Computed values

| Compound | Space group | Case | Theory | Remark | Result |
|---|---|---|---|---|---|
| K4ZnAs2 | R-3m, No. 166 | neutral vacant K site (Va_K) (9-fold site), 28-atom cell, from the pure elements | r²SCAN | doubtful: it includes the strain energy of another functional's geometry | formation energy 1.92 eV |
| PtZrHf<sub>2</sub>S<sub>8</sub> | P-1, #2 | - | PBE+D3(BJ) | - | density ρ 5.986 g/cm^3; mean nearest-neighbour distance 2.477 Å; a 6.723 Å; length of lattice vector b 6.736 Å; c-axis length 7.085 Å; average distance from Pt to its 6 nearest neighbors 2.445 Å |